Simulation summary

When K2NiF4-type Rb2MgF4 (space group I4/mmm, No. 139) is calculated with r2SCAN+rVV10, the cell volume per atom is 15.8 Å³/atom.
We ran HSE06 (on a learned potential's structures, which DFT didn't relax again where its forces were small, with any size correction from that potential's own relaxations, and in HSE06's lattice) on kotoite (magnesium orthoborate) (ion: Cu, by: interstitial, directions: 1) and found that its HSE06-calculated migration energy E_m of Cu_i along the easiest route is 1.26 eV.